When SrHfCu4Al2 (P-6m2) is calculated with DFT (r2SCAN), the resistivity times mean free path along worst axis is 58.6 ×10⁻¹⁶ Ω m² and the spin polarisation of current is -10 %.
When BaGaAl (Cm) is calculated with DFT (r2SCAN), the resistivity times mean free path along worst axis is 47.0 ×10⁻¹⁶ Ω m².
We ran DFT (r2SCAN) on HoAgSn (P63mc) and found that its resistivity times mean free path along worst axis is 133 ×10⁻¹⁶ Ω m².
We ran DFT (r2SCAN) on La₂FeGa₂Ge₄ (I4/mmm) and found that its resistivity times mean free path along worst axis is 24.6 ×10⁻¹⁶ Ω m².
We ran DFT (r2SCAN) on BaMg2Ag3 (Cmcm) and found that its resistivity times mean free path along worst axis is 28.0 ×10⁻¹⁶ Ω m².
We ran DFT (r2SCAN) on Zn13Ga3 (Amm2) and found that its resistivity times mean free path along worst axis is 14.3 ×10⁻¹⁶ Ω m².
We ran DFT (r2SCAN) on Sr₂Ca₆Mg (P-6m2) and found that its resistivity times mean free path along worst axis is 58.6 ×10⁻¹⁶ Ω m² and its spin polarisation of current is 36 %.
When BaZn₄Sn₃ (P4/mmm) is calculated with DFT (r2SCAN), the resistivity times mean free path along worst axis is 30.7 ×10⁻¹⁶ Ω m².
We ran DFT (r2SCAN) on Mn₂CoSn (Imm2) and found that its resistivity times mean free path along worst axis is 55.7 ×10⁻¹⁶ Ω m².
We ran DFT (r2SCAN) on ordered Hf₀.₂₅Ti₀.₇₅Mn (P4/mmm) and found that its resistivity times mean free path along worst axis is 7.80 ×10⁻¹⁶ Ω m² and its spin polarisation of current is 28 %.
When Ti₄ZnC₃ (P6₃/mmc) is calculated with DFT (r2SCAN), the resistivity times mean free path along worst axis is 55.0 ×10⁻¹⁶ Ω m².
We ran DFT (r2SCAN) on SrMgPt₂Zn (I-4m2) and found that its resistivity times mean free path along worst axis is 19.5 ×10⁻¹⁶ Ω m².